Simulation summary

crystal & system & functional & remark & Hf 4f7/2 core-level binding energy (CLBE, from the surface's pre-adsorption vacuum level, aligned to one measured peak) [eV] \\
\hline
bare monoclinic-phase HfO2 (-111) substrate & surface Hf atom (bonded to 6 O, and to N of the adsorbate; 0.8 Å below the adsorbate-free surface's top heavy atom; one of 2 alike) beside intact adsorbed ZrCp(NMe2)3, coverage 0.76 per nm² & HSE06 ΔSCF on r2SCAN+rVV10 geometries & its lab check passed, but had no case like this; its calibration, in a metal, may not carry over; less sure for a transition metal in a compound & 21.31 \\